DFT results

- GB diffusion of P in bcc Mo (along the Σ5(310)[001] STGB): r²SCAN (remark: this method missed its lab check) energy of P in the substitutional position above its ground-state configuration there 0.35 eV, relative energy of the P interstitial or interstitialcy, referenced to the most stable P state there 0.00 eV